Calculated properties

formula; system; method; ground-state q_Bader(Hf) [e]; Bader atomic charge q(Hf) in the core-hole final state, hole charge counted [e]
HfO₂(1̄11) (monoclinic, hydroxylated, 2.3 terminal OH nm⁻² + 2.3 bridging OH nm⁻²); "surface Hf atom (bonded to 6 O and H; 1.6 Å below the adsorbate-free surface's top heavy atom; one of 2 alike) beside intact adsorbed BH3, θ = 0.76 nm⁻²"; r²SCAN on r²SCAN+rVV10 geometries; 2.63; 2.75